First-principles data

Compound; System; Method; Remark; F 1s BE (vs. E_F, one-point calibration to experiment) [eV]
clean W(110) surface; "F atom (bonded to 3 W of the surface; one of 2 alike) of reacted SF6 (split into FS (on W) and 5 × F (on W)), coverage 0.88 per nm²"; PBEsol ΔSCF on r²SCAN+rVV10 geometries; "its lab check passed, but had no case like this; other products may be lower"; 684.73